bare (110)-oriented GaAs substrate, etch step *AsH + HCl(g) → Cl (on 1 Ga) + *AsH-H (HCl splitting its H-Cl bond; once the site has reacted with 1 HCl), simulation box with 1.35 nm² in-plane area | r²SCAN+rVV10 | As-H distance at the transition state (a bond that the reaction forms): 1.75 Å | chlorine–hydrogen separation in the transition state for the bond that breaks: 1.67 Å | transition-state imaginary frequency ν‡ (lower limit): 506 1/cm